DFT results

Calculations on the (331) face of zincblende MnN with r2SCAN meta-GGA yield a surface energy γ of 1.34 J/m^2.

Calculations on a dilute Cu impurity in Zr2SnC MAX phase (P6_3/mmc, #194) with r2SCAN meta-GGA yield an E_sol(Cu) of 0.68 eV, a dissolution energy of copper at saturation of 0.71 eV, a volume change per Cu solute atom of -2.9 Å3 and a heat of solution at saturation minus that from the element of 0.03 eV.